First-principles data

- amorphous SiO<sub>2</sub> surface with an OH density of 4.1 nm⁻², H2O adsorbed on a full inhibitor layer of pivalic acid (bound by tBuCOOH + OH* → C5H9O2* + H2O; 2.8 per nm²), 1.45 nm² supercell: transition-state theory on rev-vdW-DF2//r2SCAN+rVV10 (remark: r2SCAN+rVV10 missed its lab check on layers' densities and losses; one patch of a glass that a learned potential made; the slab has a lower form) Arrhenius activation energy of molecular desorption (250 °C) 0.35 eV, log10 of the rate constant of molecular desorption in s⁻¹ (150 °C) 10.4, log10 of the rate constant of molecular desorption in s⁻¹ (250 °C) 11.2, log10 of the rate constant of molecular desorption in s⁻¹ (350 °C) 11.7, log10 of the rate constant of molecular desorption in s⁻¹ (450 °C) 12.1